With GGA-PBEsol, we obtain for ThSbTe (P4/nmm) (+1% biaxial strain in the (001) plane) a DOS within ~0.2 eV of EF of 0.474 states/eV per atom, an energy difference ΔE with respect to the unstrained lattice of 2.657 meV atom⁻¹ and an avg. in-plane stress (+ = tension) of 1.408 GPa.
Calculations on CsCl-type PdIn (+3% biaxial strain in the (001) plane) with LAK yield a DOS within ~0.2 eV of EF of 0.340 states/eV per atom, an energy difference ΔE with respect to the unstrained lattice of 8.108 meV atom⁻¹ and an avg. in-plane stress (+ = tension) of 2.421 GPa.
With GGA-PBEsol, we obtain for NiPd (P4/nmm) a DOS within ~0.2 eV of EF of 1.389 states/eV per atom, an average Fermi velocity of 2.673 10⁵ m/s, a spin polarization near the Fermi level of -65.12 %, a G_VRH of 78.12 GPa, a VRH Young's modulus of 208.5 GPa and a single-crystal elastic constant C11 of 317.1 GPa.
With optB88-vdW, we obtain for rock-salt gallium telluride (Fm-3m) a DOS within ~0.2 eV of EF of 0.452 states/eV per atom.
Calculations on CoNiGe2 (Pmc2_1) (+2% biaxial strain in the (100) plane, other dimensions held) with GGA-PBE yield a DOS within ~0.2 eV of EF of 0.411 states/eV per atom, an energy difference ΔE with respect to the unstrained lattice of 10.37 meV atom⁻¹ and an avg. in-plane stress (+ = tension) of 5.745 GPa.
With LDA (VWN), we obtain for a two-dimensional (2D) nanosheet of NaGaSSe (on the lattice of InGaSSe) a DOS within ~0.2 eV of EF of 1.456 states/eV per atom.
Calculations on GaVCGe (P3m1) with GGA-PBE yield a DOS within ~0.2 eV of EF of 0.595 states/eV per atom, a spin polarization near the Fermi level of -17.57 % and a largest on-site spin moment of 1.423 μ_B.
Calculations on CaCuP (P6_3/mmc) (+0.5% biaxial strain in the (0001) plane) with optB88-vdW yield a DOS within ~0.2 eV of EF of 0.131 states/eV per atom.
With WC, we obtain for CoCu2Al (P4mm) a DOS within ~0.2 eV of EF of 0.500 states/eV per atom, an average Fermi velocity of 3.672 10⁵ m/s, a spin polarization near the Fermi level of 12.29 % and a largest on-site spin moment of 0.241 μ_B.
Calculations on YGa3 (Pm-3m) with GGA-PBE yield a DOS within ~0.2 eV of EF of 0.408 states/eV per atom, a G_VRH of 37.50 GPa, a VRH Young's modulus of 94.72 GPa, a single-crystal elastic constant C11 of 115.8 GPa, a single-crystal elastic constant C12 of 41.96 GPa and a single-crystal elastic constant C44 of 37.89 GPa.
With AM05, we obtain for FeRu (Pm-3m) a DOS within ~0.2 eV of EF of 1.315 states/eV per atom, an average Fermi velocity of 4.026 10⁵ m/s, a spin polarization near the Fermi level of -24.03 %, a largest on-site spin moment of 2.365 μ_B and a ΔE (vs. P4/nmm phase) of 114.7 meV atom⁻¹.
With WC, we obtain for AlB2-type calcium disilicide a DOS within ~0.2 eV of EF of 0.516 states/eV per atom.
With GGA-PBEsol, we obtain for NaAuS2 (Fdd2) (on the lattice of NaBiS2) a DOS within ~0.2 eV of EF of 0.352 states/eV per atom.
With LDA, we obtain for Pt2Pd2GeSi3 (Pm) (-4.5% biaxial strain in the (001) plane) a DOS within ~0.2 eV of EF of 0.303 states/eV per atom, an energy difference ΔE with respect to the unstrained lattice of 49.11 meV atom⁻¹ and an avg. in-plane stress (+ = tension) of -11.95 GPa.
Calculations on Sc2ZnPb (P4/mmm) with LDA yield a DOS within ~0.2 eV of EF of 0.657 states/eV per atom and an average Fermi velocity of 3.089 10⁵ m/s.
Calculations on PdNiZn2 (P4/mmm) with LDA yield a DOS within ~0.2 eV of EF of 0.425 states/eV per atom and an average Fermi velocity of 5.736 10⁵ m/s.
With PBE+D4, we obtain for LiBOTe (Pmm2) a DOS within ~0.2 eV of EF of 0.207 states/eV per atom and an average Fermi velocity of 8.358 10⁵ m/s.
Calculations on NbReS2Se2 (R3m) with optB88-vdW yield a DOS within ~0.2 eV of EF of 0.686 states/eV per atom.
With GGA-PBE, we obtain for VW2Ge3Si3 (Cm) (-1.5% biaxial strain in the (001) plane) a DOS within ~0.2 eV of EF of 0.320 states/eV per atom.
Calculations on Cu4AlSi (P-6m2) with GGA-PBEsol yield a DOS within ~0.2 eV of EF of 0.276 states/eV per atom.
With BLYP, we obtain for CaFe2ZrO6 (R32) (on the lattice of CaAl2ZrO6) a DOS within ~0.2 eV of EF of 0.534 states/eV per atom, a spin polarization near the Fermi level of -50.76 % and a largest on-site spin moment of 2.272 μ_B.
Calculations on CoNi3Ge2Si2 (Pm) with GGA-PBE yield a DOS within ~0.2 eV of EF of 0.302 states/eV per atom.
With GGA-PBEsol, we obtain for VHI (P63/mmc) a DOS within ~0.2 eV of EF of 1.243 states/eV per atom, a spin polarization near the Fermi level of 100 % and a largest on-site spin moment of 2.489 μ_B.
With GGA-PBEsol, we obtain for LaB2C2 (P4/mbm) a DOS within ~0.2 eV of EF of 0.194 states/eV per atom.